Computed values

When a surface N atom (bonded to 2 Si, and to B of the adsorbate; 0.2 Å below the adsorbate-free surface's top heavy atom) beside reacted BF3 (split into BF2 (on N and Si) and F (on Si)) on clean β-Si3N4(0001) surface (areal coverage of 0.67 per square nanometer) is calculated with r²SCAN+rVV10 (remark: the surface is metastable, as it has a lower form; other products may be lower), the smallest bond length d(N–Si) is 1.76 Å, the length of the longest nitrogen–silicon bond is 1.78 Å and the interatomic distance of the N-B bond (substrate to adsorbate) is 1.39 Å.